First-principles data

(101) surface of α-cristobalite SiO₂ with 4.9 Q³ silanols/nm², band of the antisymmetric C-H stretch of CH3 bonded to Si (6 modes per cell) at the reacting site before the step O-SiMe3* + BCl3 → O-BCl2* + SiMe3Cl (earlier: SiMe3(NMe2) binds at O-H and loses NMe2 as HNMe2), in-plane cell area of 1.6 nm² / rev-vdW-DF2 (remark: such values missed their lab check in r2SCAN+rVV10) / intensity-weighted mean harmonic frequency 3010 cm⁻¹